Calculated properties

Within HSE06, SrGeTeO6 (P312, No. 149) is found to have a calculated energy band gap of 5.1 eV.

MgCuSn3P5 (C2, No. 5) was studied in HSE06, where its calculated energy band gap equals 1.0 eV.

Within HSE06, Tl2TiO3 (Pnma, No. 62) is found to have a calculated energy band gap of 2.9 eV.

HgGe(BO3)2 (R-3) was studied in HSE06, where its calculated energy band gap equals 3.9 eV.

Within DD-RSH-CAM with spin-orbit coupling, Cs2NbSbO6 (P2_1/m, No. 11) is found to have a calculated energy band gap of 6.7 eV.

Within r²SCAN, NaCuH3 (I4/mmm) is found to have a calculated energy band gap of 0.0 eV.

SnGeF4 (P21) (start: r²SCAN) was studied in GW (G₀W₀@r²SCAN), where its calculated energy band gap equals 6.2 eV.

Within HSE06, beta-sodium gallate is found to have a calculated energy band gap of 4.7 eV.